We ran r2SCAN0 on magnesium orthogermanate (Cmc21, No. 36) and found that its electronic dielectric constant is 3.15, its lowest optical phonon frequency at Γ is 73 cm^-1 and its highest phonon frequency at Γ with the non-analytical term correction is 821 cm^-1.
We ran DFT (r2SCAN) on Na2HgGeO4 (I-4) and found that its electronic dielectric constant is 3.50, its lowest optical phonon frequency at Γ is 76 cm^-1, its highest phonon frequency at Γ with the non-analytical term correction is 747 cm^-1 and its mean polar phonon frequency is 125 cm^-1.